Computed values

| formula | symmetry | theory | result |
|---|---|---|---|
| C2HgN2O2 | Cmce | rev-vdW-DF2 | volume 15.5 Å³/atom |
| rhombohedral ordered Mg0.6Hg0.2Zn0.2S | R3m | DFT-PBEsol | mean electron effective mass 0.18 m_e |